| Crystal | Space group | Case | Theory | Remark | Result |
|---|---|---|---|---|---|
| RhMgSi₂ | Cmcm | - | hybrid DFT (HSE06) | - | calculated VBM–CBM gap 0.00 eV |
| SrPtCuAs2 | P4/nmm | (100) surface, 8.7 Å film | hybrid DFT (HSE06) | - | electronic density of states near the Fermi level (within about 0.2 eV) 0.280 states/eV per atom |
| V₂S | P4/nmm | two-dimensional crystal, 3L | DFT (LDA) | - | energy of cleavage 0.59 J/m² |
| PbCa₂Br₆ | P3̄1m | - | r²SCAN+SOC | doubtful: it includes the strain energy of another functional's geometry | formation energy per atom -1.97 eV/atom |
| NbAlO₄ | P2 | P_{O} (site 4 of 6), 1 out of 24 | SCAN+rVV10 | doubtful: it includes the strain energy of another functional's geometry | substitution energy E_sub 6.38 eV |
| SrSnO3 | Imma | P substituting for O (4-fold site), 4.17% P | DFT (r2SCAN) | - | length of lattice vector a 5.796 Å; cell length b 8.094 Å; unit cell dimension c 5.873 Å; average distance from the dopant site to its 2 nearest neighbors 2.364 Å; volumetric strain based on volume per atom 3.823 % |
| GdSI | Pmmn | two-dimensional crystal, 1-layer | PET-OMat-S+D3(BJ) (machine-learned potential) | - | energy of cleavage 0.22 J/m² |
| AgAu₂ (1 0 0) | Cmcm | d_slab = 6.1 Å | PET-OMAD-S (machine-learned potential) | - | surface energy 1.21 J/m² |